[harmonic transition-state theory on optB88-vdW//rev-vdW-DF2] hydrogen abstraction from N2H4* by acac*, yielding NH2NH* and Hacac*, on Ru(10-15), Hacac: acetylacetone (enol), acac: acetylacetonate (remark: the same calculation in rev-vdW-DF2 missed its lab check on barriers): common logarithm of the rate constant of the forward reaction in s⁻¹ per site, at 200 °C and unit coverages = 8.2, common logarithm of the rate constant of the forward reaction in s⁻¹ per site, at 300 °C and unit coverages = 9.1, common logarithm of the rate constant of the forward reaction in s⁻¹ per site, at 400 °C and unit coverages = 9.6, log10 of the reverse rate constant in s⁻¹ at 300 °C, per site at unit coverages = 10.8
[harmonic transition-state theory on rev-vdW-DF2] surface step SiBr(ads) → Br(ads) + Si(ads) on TaSi2(10-12) with Si termination (remark: this method missed its lab check on barriers; the saddle has no imaginary mode on a rigid slab; an earlier saddle may be higher): log10(kf/s⁻¹) at 200 °C = 7.1, log10(kf/s⁻¹) at 300 °C = 8.1, log10(kf/s⁻¹) at 400 °C = 8.7, log10 of the reverse rate constant in s⁻¹ at 300 °C, per site at unit coverages = 6.9
[harmonic transition-state theory on RPBE//rev-vdW-DF2] surface reaction CH3_ads → CH2_ads + H_ads on single-crystal Mo(321): log10(kf/s⁻¹) at 200 °C = 4.0, log10(kf/s⁻¹) at 300 °C = 5.5, log10(kf/s⁻¹) at 400 °C = 6.5, log10 of the reverse rate constant in s⁻¹ at 300 °C, per site at unit coverages = 4.8
[harmonic transition-state theory on rev-vdW-DF2] the reaction Sc(N(CH3)2)2* → Sc(CH3NCH2)(N(CH3)2)* + H* on Al/Sc-terminated Al3Sc(111) (remark: this method missed its lab check on barriers): log10(kf/s⁻¹) at 200 °C = 5.8, log10(kf/s⁻¹) at 300 °C = 7.1, log10(kf/s⁻¹) at 400 °C = 8.0, log10 of the reverse rate constant in s⁻¹ at 300 °C, per site at unit coverages = 5.8
[harmonic transition-state theory on rev-vdW-DF2] the reaction Rh(C2H4)(Cp)* → Rh(Cp)* + C2H4* on Rh(111) (remark: this method missed its lab check on barriers): log10(kf/s⁻¹) at 200 °C = 8.6, log10(kf/s⁻¹) at 300 °C = 9.3, log10(kf/s⁻¹) at 400 °C = 9.8, log10 of the reverse rate constant in s⁻¹ at 300 °C, per site at unit coverages = 7.5
[harmonic transition-state theory on rev-vdW-DF2] surface reaction CH2N_ads → HCN_ads + H_ads on single-crystal Ir(111) (remark: this method missed its lab check on barriers; the saddle is mainly another motion than the bond's breaking): log10(kf/s⁻¹) at 200 °C = 3.0, log10(kf/s⁻¹) at 300 °C = 4.8, log10(kf/s⁻¹) at 400 °C = 6.0, log10 of the reverse rate constant in s⁻¹ at 300 °C, per site at unit coverages = 5.5
[harmonic transition-state theory on r2SCAN+rVV10//rev-vdW-DF2] decomposition of chemisorbed or physisorbed SiF3 to surface-bound SiF2 and F on Co/Si-terminated CoSi(100) (remark: the same calculation in rev-vdW-DF2 missed its lab check on barriers; the slab's lower magnetic state isn't used): log10(kf/s⁻¹) at 200 °C = 5.3, log10(kf/s⁻¹) at 300 °C = 6.6, log10(kf/s⁻¹) at 400 °C = 7.5, log10 of the reverse rate constant in s⁻¹ at 300 °C, per site at unit coverages = 10.9
[harmonic transition-state theory on rev-vdW-DF2] the reaction CH3NH* → CH3N* + H* on Si-terminated CoSi2(111) (remark: this method missed its lab check on barriers): log10(kf/s⁻¹) at 200 °C = -0.4, log10(kf/s⁻¹) at 300 °C = 2.0, log10(kf/s⁻¹) at 400 °C = 3.7, log10 of the reverse rate constant in s⁻¹ at 300 °C, per site at unit coverages = 6.4
[harmonic transition-state theory on rev-vdW-DF2] reaction cyclo[CH(Si)CHCHCHCH]* → (Cp)* + Si* on Si-terminated hexagonal MoSi2(10-11) (remark: this method missed its lab check on barriers): log10(kf/s⁻¹) at 200 °C = 0.9, log10(kf/s⁻¹) at 300 °C = 3.3, log10(kf/s⁻¹) at 400 °C = 4.9, log10 of the reverse rate constant in s⁻¹ at 300 °C, per site at unit coverages = 7.5
[harmonic transition-state theory on optB88-vdW//rev-vdW-DF2] reaction C2H4* → CH2CH* + H* on Si-terminated ZrSi2(021) (axes c < a < b) (remark: the same calculation in rev-vdW-DF2 missed its lab check on barriers; the barrier may be too low, as DFT didn't follow the whole path): log10(kf/s⁻¹) at 200 °C = 4.5, log10(kf/s⁻¹) at 300 °C = 6.0, log10(kf/s⁻¹) at 400 °C = 7.0, log10 of the reverse rate constant in s⁻¹ at 300 °C, per site at unit coverages = 1.9, log10 of the reaction probability per incident gas molecule at 300 °C = -1.0
[harmonic transition-state theory on rev-vdW-DF2] the reaction Nb(N(CH3)2)* → Nb(CH3NCH2)* + H* on Si-terminated NbSi2(10-12) (remark: this method missed its lab check on barriers; the barrier may be too low, as DFT didn't follow the whole path): log10(kf/s⁻¹) at 200 °C = 3.6, log10(kf/s⁻¹) at 300 °C = 5.2, log10(kf/s⁻¹) at 400 °C = 6.3, log10 of the reverse rate constant in s⁻¹ at 300 °C, per site at unit coverages = 6.5
[harmonic transition-state theory on RPBE//rev-vdW-DF2] loss of one Cl atom from adsorbed Al(C2H5)2Cl to the surface, forming Al(C2H5)2* and Cl*, on Al-terminated RuAl(100) (remark: the saddle has no imaginary mode on a rigid slab): log10(kf/s⁻¹) at 200 °C = 8.5, log10(kf/s⁻¹) at 300 °C = 9.4, log10(kf/s⁻¹) at 400 °C = 9.9, log10 of the reverse rate constant in s⁻¹ at 300 °C, per site at unit coverages = 10.9, log10 of the reaction probability per incident gas molecule at 300 °C = -3.4
[harmonic transition-state theory on r2SCAN+rVV10//rev-vdW-DF2] loss of one I atom from adsorbed MoI3 to the surface, forming MoI2* and I*, on Si-terminated Mo3Si(110) (remark: the same calculation in rev-vdW-DF2 missed its lab check on barriers): log10(kf/s⁻¹) at 200 °C = 9.2, log10(kf/s⁻¹) at 300 °C = 9.7, log10(kf/s⁻¹) at 400 °C = 10.1, log10 of the reverse rate constant in s⁻¹ at 300 °C, per site at unit coverages = 10.8
[harmonic transition-state theory on rev-vdW-DF2] decomposition of adsorbed CH3C(C)O to adsorbed CH3CO and adsorbed atomic carbon on the Ni(111) surface (remark: this method missed its lab check on barriers): log10(kf/s⁻¹) at 200 °C = 1.1, log10(kf/s⁻¹) at 300 °C = 3.1, log10(kf/s⁻¹) at 400 °C = 4.5, log10 of the reverse rate constant in s⁻¹ at 300 °C, per site at unit coverages = 7.1
[harmonic transition-state theory on RPBE//rev-vdW-DF2] the reaction CH3NCH2O* + O* → CH3NCHO* + OH* on Cu(111): common logarithm of the rate constant of the forward reaction in s⁻¹ per site, at 200 °C and unit coverages = 7.3, common logarithm of the rate constant of the forward reaction in s⁻¹ per site, at 300 °C and unit coverages = 8.4, common logarithm of the rate constant of the forward reaction in s⁻¹ per site, at 400 °C and unit coverages = 9.2, log10 of the reverse rate constant in s⁻¹ at 300 °C, per site at unit coverages = -6.8
[harmonic transition-state theory on RPBE//rev-vdW-DF2] reaction Ni(CH3CH(CH3)NC(CH2)NCH(CH3)CH3)(iPr-amd)* → Ni(iPr-amd)* + CH3CH(CH3)NC(CH2)NCH(CH3)CH3* on Ni/Si-terminated NiSi(111), iPr-amd: N,N'-diisopropylacetamidinate (remark: the barrier may be far too high, as the path may not begin at the reactant's lowest pose): log10(kf/s⁻¹) at 200 °C = 11.4, log10(kf/s⁻¹) at 300 °C = 11.9, log10(kf/s⁻¹) at 400 °C = 12.2, log10 of the reverse rate constant in s⁻¹ at 300 °C, per site at unit coverages = -7.7
[harmonic transition-state theory on RPBE//rev-vdW-DF2] the reaction Co(tmeda)* → Co* + tmeda* on Al/Co-terminated CoAl(110), tmeda: tetramethylethylenediamine (remark: may include the slab's own magnetism; the program warned about an electronic state; no saddle was found on the path): log10(kf/s⁻¹) at 200 °C = -2.6, log10(kf/s⁻¹) at 300 °C = 0.3, log10(kf/s⁻¹) at 400 °C = 2.3, log10 of the reverse rate constant in s⁻¹ at 300 °C, per site at unit coverages = 10.7
[harmonic transition-state theory on optB88-vdW//rev-vdW-DF2] the reaction CH3C(CH2)NH* → CH3C(CH2)N* + H* on Si-terminated NiSi2(111) (remark: the same calculation in rev-vdW-DF2 missed its lab check on barriers): log10(kf/s⁻¹) at 200 °C = 1.1, log10(kf/s⁻¹) at 300 °C = 3.2, log10(kf/s⁻¹) at 400 °C = 4.6, log10 of the reverse rate constant in s⁻¹ at 300 °C, per site at unit coverages = 3.6
[harmonic transition-state theory on RPBE//rev-vdW-DF2] decomposition of chemisorbed or physisorbed AlHF2 to surface-bound AlF2 and H on Al/Ni-terminated NiAl(110): log10(kf/s⁻¹) at 200 °C = 13.0, log10(kf/s⁻¹) at 300 °C = 13.0, log10(kf/s⁻¹) at 400 °C = 13.1, log10 of the reverse rate constant in s⁻¹ at 300 °C, per site at unit coverages = 11.5, log10 of the reaction probability per incident gas molecule at 300 °C = 0.0
[harmonic transition-state theory on rev-vdW-DF2] surface reaction SiBr3I(ads) → SiBr3(ads) + I(ads) on C49-TiSi2(021) with Si termination (lattice parameters a < c < b) (remark: this method missed its lab check on barriers): log10(kf/s⁻¹) at 200 °C = 12.3, log10(kf/s⁻¹) at 300 °C = 12.3, log10(kf/s⁻¹) at 400 °C = 12.4, log10 of the reverse rate constant in s⁻¹ at 300 °C, per site at unit coverages = 0.4, log10 of the reaction probability per incident gas molecule at 300 °C = -0.1
[harmonic transition-state theory on optB88-vdW//rev-vdW-DF2] the reaction CH2C* → CHC* + H* on W(110) (remark: the same calculation in rev-vdW-DF2 missed its lab check on barriers): log10(kf/s⁻¹) at 200 °C = 10.7, log10(kf/s⁻¹) at 300 °C = 11.0, log10(kf/s⁻¹) at 400 °C = 11.2, log10 of the reverse rate constant in s⁻¹ at 300 °C, per site at unit coverages = 1.3
[harmonic transition-state theory on RPBE//rev-vdW-DF2] the reaction CH3C(O)2CHC(CH3)O* → CH3C(CH)O* + CH3C(O)O* on Co(0001): log10(kf/s⁻¹) at 200 °C = 10.0, log10(kf/s⁻¹) at 300 °C = 10.6, log10(kf/s⁻¹) at 400 °C = 11.1, log10 of the reverse rate constant in s⁻¹ at 300 °C, per site at unit coverages = -1.9
[harmonic transition-state theory on RPBE//rev-vdW-DF2] AlCl3F* → AlCl3* + F* step on the Al-terminated γ-TiAl(110) slab: log10(kf/s⁻¹) at 200 °C = 10.7, log10(kf/s⁻¹) at 300 °C = 11.1, log10(kf/s⁻¹) at 400 °C = 11.4, log10 of the reverse rate constant in s⁻¹ at 300 °C, per site at unit coverages = 10.2
[harmonic transition-state theory on RPBE//rev-vdW-DF2] the reaction SiH2CH2CHCH2* → CH2CHCH2* + SiH2* on Si-terminated PtSi(011) (axes b < a < c): log10(kf/s⁻¹) at 200 °C = 5.9, log10(kf/s⁻¹) at 300 °C = 7.4, log10(kf/s⁻¹) at 400 °C = 8.4, log10 of the reverse rate constant in s⁻¹ at 300 °C, per site at unit coverages = 8.3